DFT results

r²SCAN molecular dynamics predicts that one impact of a neutral 15 eV Ar atom on Si(100)-(2×1):Cl with one Cl per dimer Si atom (incident along the normal, aimed at a point 0.1 Å from the highest atom, which is Cl, on a line that passes 0.10 Å from Cl 1.9 Å above the top and 0.67 Å from Si at the top, slab at 0 K, depths below the host's highest atom, negative above it) (remark: one trajectory, not a mean) has a PE gain (t = 1.3 fs) of -0.01 eV, a PE gain (t = 8.9 fs) of 0.06 eV, a PE gain (t = 16.6 fs) of 0.98 eV, a PE gain (t = 25.1 fs) of 6.00 eV, a PE gain (t = 29.6 fs) of 8.42 eV and a PE gain (t = 62.1 fs) of 4.87 eV.